Computed values

| crystal | case | theory | remark | BE(Pt 4f7/2) relative to the Fermi edge with single-line experimental calibration [eV] | Pt 4f7/2 BE shift from the substrate signal [eV] |
|---|---|---|---|---|---|
| Pt(111) slab with a p(2×2) array of O adatoms in threefold fcc positions (¼ monolayer) | surface Pt atom (bonded to 9 Pt, and to C of the adsorbate; 1.0 Å below the adsorbate-free surface's top heavy atom; one of 2 alike) beside the adsorbed product of the step RuCp2 → Ru(C5H5)* + C5H5*, surface concentration Γ = 0.94 nm⁻² | RPBE ΔSCF on r²SCAN+rVV10 geometries | its lab check passed, but had no case like this; the program warned about the relaxation's electronic state; the product may have lower forms | 71.21 | 0.15 |